| Compound | Case | Method | Remark | Result |
|---|---|---|---|---|
| corundum (aluminium oxide) | Cu-C pair (Cu_i–C_O), charge -1, atom: Al with 5 O at 1.84 to 2.30 Å and 1 C at 1.86 Å, 1.9 Å from the defect | r²SCAN ΔSCF | such values missed their lab check, which had only other elements | Al 2p core-level binding energy shift from the defect-free crystal -1.72 eV; initial-state contribution to the Al 2p core-level shift relative to the perfect crystal -1.43 eV; final-state contribution to the Al 2p core-level shift relative to the perfect crystal -0.29 eV |
| Mg at the W Σ3 (112) symmetric tilt GB with [1-10] tilt axis (bcc) | solute coverage of one atom per 0.74 nm² | RPBE | only its sign in r2SCAN was checked against measurements | free-surface minus interface segregation energy per solute atom (Rice-Wang, negative = embrittling), with the most stable site on either fracture surface -1.93 eV |
| ZnSe (space group F-43m) doped with Li to 1.4×10²¹ cm⁻³ (6.25% substitution of Zn) | periodic charge-neutral doping, pristine r2SCAN lattice constants, SOC not included | HSE06 on r²SCAN geometries | not checked against measurements | distance of E_F below the VB edge (undoped host, equal number of holes, jellium countercharge) 0.238 eV |
| gallium mononitride (GaN) | F-Mg pair (F_i–Mg_Ga), charge -1, spin 1/2, about Cs symmetry, nucleus: Ga with 4 N at 1.95 to 1.96 Å, 2.7 Å from the atom with the most spin | r²SCAN on HSE06 geometries | the isotropic part lacks core polarization; in a test radical the isotropic part was over 25% off the all-electron value | ⁶⁹Ga isotropic hyperfine coupling -24.5 MHz; dipolar hyperfine coupling T(⁶⁹Ga) (A∥ = A_iso + 2T) 0.62 MHz |